Simulation summary

PBEsol on HSE06 geometries predicts that a defect pair of vanadium substituting for Si and the H interstitial in 4H-carborundum (4H polytype, charge -1, spin 1/2, on the hexagonal site of Si, about Cs symmetry, nucleus: V with 1 H at 1.66 Å and 4 C at 1.97 to 2.07 Å, part of the defect and with the most spin) (remark: not checked against measurements; a mean over unlike nuclei or directions; the sign means little, as η is near 1) has an eQV_zz/h (⁵¹V) of 9.10 MHz.